Mo2Co3Al in Cmmm (on the lattice of Ti2Co3Al) was studied in r²SCAN, where its mean nearest-neighbour distance equals 2.457 Å and its mean Mo-site bond distance (CN = 8) equals 2.611 Å.
Within HSE06, LiSb3O4Br2 in Amm2 (on the lattice of LiSb3O4Cl2) is found to have a mean nearest-neighbour distance of 2.317 Å and an average Br-site bond length (first coordination sphere) of 3.496 Å.
Within rVV10, C₇H₁₃ClN₂O₅ in P2₁/c, monoclinic (+3.6% shear strain between [001] and [010]) is found to have a mean nearest-neighbour distance of 1.196 Å and a shortest C–neighbor distance in the first coordination shell of 1.090 Å.
B2 Fe1 In1 O6 in R3̄, rhombohedral (spins up-up-down) was studied in GGA-PBEsol, where its mean nearest-neighbour distance equals 1.526 Å.
Ge3 V5 in P6₃/mcm, hexagonal (+3% biaxial strain in the (0001) plane, other dimensions held) was studied in r²SCAN (remark: doubtful), where its mean nearest-neighbour distance equals 2.526 Å, its shortest Ge–neighbor distance in the first coordination shell equals 2.544 Å and its maximum first-shell bond length around germanium equals 3.006 Å.
Ni5GeSi in P4/mmm (+2% biaxial strain in the (110) plane, other dimensions held) was studied in r²SCAN, where its mean nearest-neighbour distance equals 2.360 Å, its shortest Ni–neighbor distance in the first coordination shell equals 2.294 Å and its maximum first-shell bond length around nickel equals 2.771 Å.
Al2 Ir1 in I4₁/amd, tetragonal (on the lattice of Al2Cu) was studied in r²SCAN, where its mean nearest-neighbour distance equals 2.564 Å and its mean Ir-site bond distance (CN = 12) equals 2.637 Å.
As1 Au1 Sr1 in P6̄m2, hexagonal (+2.4% biaxial strain in the (0001) plane, other dimensions held) was studied in r²SCAN, where its mean nearest-neighbour distance equals 2.895 Å, its shortest Au–neighbor distance in the first coordination shell equals 2.632 Å and its maximum first-shell bond length around gold equals 2.632 Å.
Within GGA-PBEsol, La3 Pd2 in I4/mmm, tetragonal (on the lattice of La3Cu2) is found to have a mean nearest-neighbour distance of 3.068 Å and a mean Pd-site bond distance (CN = 8) of 3.108 Å.
Cu1 Ni4 Rh5 in P4/mmm, tetragonal (on the lattice of Ni4Pt5Cu) was studied in r²SCAN, where its mean nearest-neighbour distance equals 2.609 Å and its mean Rh-site bond distance (CN = 12) equals 2.655 Å.
LiVPtZn in F-43m (on the lattice of LiNbPtZn) was studied in HSE06, where its mean nearest-neighbour distance equals 2.659 Å and its mean V-site bond distance (CN = 8) equals 2.659 Å.
Cl12 Os1 S2 in C2/m, monoclinic (on the lattice of OsS2Br12) was studied in rVV10, where its mean nearest-neighbour distance equals 2.220 Å and its average Cl-site bond length (first coordination sphere) equals 2.232 Å.